DFT results

Ag1 Cl5 Na4 [No. 12], Se incorporated on the Cl sublattice (site 3 of 3), 1-in-15 replacement
functional: DFT-PBE
net spin magnetization integrated over the cell: 0.999 Bohr magnetons
largest local spin magnetic moment μ_spin: 0.223 Bohr magnetons

Ge1 N8 Si3 Zn4 [No. 1], neutral Zn vacancy (site 1 of 4), 32-atom simulation cell
functional: DFT-r2SCAN
net spin magnetization integrated over the cell: 2 Bohr magnetons

cuprite copper(I) oxide, Mn incorporated on the Cu sublattice, 1-in-32 replacement
functional: DFT-PBE
remark: doubtful: the moment doesn't fit the electron count, so bands are partly filled on this k-mesh
net spin magnetization integrated over the cell: 4.25 Bohr magnetons
largest local spin magnetic moment μ_spin: 3.313 Bohr magnetons

hausmannite (trimanganese tetraoxide), Cr incorporated on the Mn sublattice (site 1 of 2), 1-in-12 replacement
functional: PBE+U
remark: doubtful: the moment doesn't fit the electron count, so bands are partly filled on this k-mesh
net spin magnetization integrated over the cell: 13.63 Bohr magnetons
largest local spin magnetic moment μ_spin: 4.476 Bohr magnetons

C8 Hf1 Si7 [No. 6], N incorporated on the C sublattice (site 6 of 8), doped with 3.12% nitrogen
functional: DFT-HSE06
remark: doubtful
net spin magnetization integrated over the cell: 0.500 Bohr magnetons
largest local spin magnetic moment μ_spin: 0.018 Bohr magnetons

ordered Ge0.25Si0.75O2 [No. 12], neutral Si vacancy (site 1 of 2), 36-atom simulation cell
functional: SCAN
net spin magnetization integrated over the cell: 3.926 Bohr magnetons
largest local spin magnetic moment μ_spin: 0.420 Bohr magnetons

Al2 N4 Nb1 O2 Ta1 [No. 1], neutral Al vacancy (site 1 of 2), 30-atom simulation cell
functional: DFT-PBE
net spin magnetization integrated over the cell: 3 Bohr magnetons
largest local spin magnetic moment μ_spin: 0.605 Bohr magnetons

ordered Ga0.5Al0.5Sb [No. 156], neutral antisite Sb on the Ga sublattice (site 3 of 3), 36-atom simulation cell
functional: DFT-HSE06
remark: doubtful
net spin magnetization integrated over the cell: 0.000 Bohr magnetons